Calculated properties

With HSE06 ΔSCF on r2SCAN+rVV10 geometries, we obtain for a Cl atom (bonded to Al, and to Ti of the surface) of intact adsorbed AlMe2Cl on bare TiO2 anatase (101) surface (coverage 0.86 per nm²) (remark: its lab check passed, but had no case like this) a core-level Cl 2p3/2 binding energy (from the vacuum level of the adsorbate-free surface, calibrated to one measured line) of 204.03 eV.

Calculations on a Cl atom (in Cl4Mo; bonded to Mo; Cl-Mo 2.25 Å) of the adsorbed product of the step MoCl5 → MoCl4* + Cl* on clean (111) surface of gold (coverage 0.86 per nm²) with r2SCAN ΔSCF on r2SCAN+rVV10 geometries (remark: its lab check passed, but had no case like this; the real surface's full reconstruction is left out; the product may have lower forms) yield a core-level Cl 2p3/2 binding energy (from the Fermi level, calibrated to one measured line) of 197.63 eV.

Calculations on a Cl atom (bonded to Si) of intact adsorbed SiCl2 on Ir(111), with a quarter layer of O in fcc hollows (2×2) (coverage 0.98 per nm²) with PBEsol ΔSCF on r2SCAN+rVV10 geometries (remark: its lab check passed, but had no case like this; a bond of the surface opens) yield a core-level Cl 2p3/2 binding energy (from the Fermi level, calibrated to one measured line) of 198.81 eV.

Calculations on a Cl atom (in Cl4Ta; bonded to Ta) of the adsorbed product of the step TaCl5 → TaCl4* + Cl* on clean (111) surface of rhodium (coverage 1.01 per nm²) with r2SCAN ΔSCF on r2SCAN+rVV10 geometries (remark: its lab check passed, but had no case like this; the product may have lower forms) yield a core-level Cl 2p3/2 binding energy (from the Fermi level, calibrated to one measured line) of 198.37 eV.

With HSE06 ΔSCF on r2SCAN+rVV10 geometries, we obtain for a Cl atom (bonded to Ti, and to Hf of the surface) of intact adsorbed TiCl4 on amorphous HfO2 bearing 6.7 fluorine atoms per square nanometer (coverage 0.84 per nm²) (remark: its lab check passed, but had no case like this; one small patch, and a learned potential made the glass; the surface is metastable, as it has a lower form; a bond of the surface opens) a core-level Cl 2p3/2 binding energy (from the vacuum level of the adsorbate-free surface, calibrated to one measured line) of 204.35 eV.

Calculations on a Cl atom (bonded to Al of the surface) of the adsorbed product of the step SiCl4 → SiCl3* + Cl* on bare Al(111) (coverage 0.91 per nm²) with PBEsol ΔSCF on r2SCAN+rVV10 geometries (remark: its lab check passed, but had no case like this; the product may have lower forms) yield a core-level Cl 2p3/2 binding energy (from the Fermi level, calibrated to one measured line) of 198.11 eV.

With r2SCAN ΔSCF on r2SCAN+rVV10 geometries, we obtain for a surface Cl atom (bonded to Ge, and to Mg of the adsorbate; 0.2 Å below the adsorbate-free surface's top heavy atom) beside reacted MgCp2 (turned into C10H10ClMg (with Cl from the slab, on Cl and Si)) on Si0.5Ge0.5(100)-2×1 with 1 ML of Cl (one on every dimer atom) (coverage 0.82 per nm²) (remark: its lab check passed, but had no case like this; one random arrangement of the alloy; other products may be lower) a core-level Cl 2p3/2 binding energy (from the vacuum level of the adsorbate-free surface, calibrated to one measured line) of 204.70 eV.

With r2SCAN ΔSCF on r2SCAN+rVV10 geometries, we obtain for a Cl atom (in Cl5Si2; bonded to Si; one of 5 alike) of the adsorbed product of the step O-H* + Si2Cl6 → O-Si(SiCl3)Cl2* + HCl (SiCl3 = trichlorosilyl) on OH-terminated α-quartz SiO2(0001) with 9.7 OH nm⁻² as geminal silanols (coverage 0.70 per nm²) (remark: its lab check passed, but had no case like this; the product may have lower forms) a core-level Cl 2p3/2 binding energy (from the vacuum level of the adsorbate-free surface, calibrated to one measured line) of 205.96 eV.

With RPBE ΔSCF on r2SCAN+rVV10 geometries, we obtain for a Cl atom (in Cl2MoO; bonded to Mo) of reacted MoOCl4 (split into Cl2MoO (on Co and Si), Cl (on Si) and Cl (on Co and Si)) on bare CoSi2(111), ending in a Si-Co-Si trilayer (coverage 0.91 per nm²) (remark: its lab check passed, but had no case like this; other products may be lower) a core-level Cl 2p3/2 binding energy (from the Fermi level, calibrated to one measured line) of 197.82 eV.

Calculations on a Cl atom (in Cl3Ti; bonded to Ti; Cl-Ti 2.27 Å) of the adsorbed product of the step TiCl4 → TiCl3* + Cl* on bare (100) face of MgO (coverage 0.71 per nm²) with r2SCAN ΔSCF on r2SCAN+rVV10 geometries (remark: its lab check passed, but had no case like this; the product may have lower forms) yield a core-level Cl 2p3/2 binding energy (from the vacuum level of the adsorbate-free surface, calibrated to one measured line) of 202.72 eV.

With HSE06 ΔSCF on r2SCAN+rVV10 geometries, we obtain for a Cl atom (bonded to Nb, and to Al of the surface; one of 3 alike) of intact adsorbed NbCl5 on clean α-Al2O3(0001) slab (coverage 0.73 per nm²) (remark: its lab check passed, but had no case like this; at best metastable, as a reacted form is lower) a core-level Cl 2p3/2 binding energy (from the vacuum level of the adsorbate-free surface, calibrated to one measured line) of 204.70 eV.

Calculations on a Cl atom (in Cl2Ti; bonded to Ti; accepting an H bond from N; one of 2 alike) of the adsorbed product of the step N-TiCl3* + H → N-TiCl2* + HCl (earlier: TiCl4 binds at N-H and loses Cl as HCl) on TiN(111), with a full layer of NH in the places of the next N (coverage 1.08 per nm²) with r2SCAN ΔSCF on r2SCAN+rVV10 geometries (remark: its lab check passed, but had no case like this; an idealized termination; the product may have lower forms) yield a core-level Cl 2p3/2 binding energy (from the Fermi level, calibrated to one measured line) of 198.38 eV.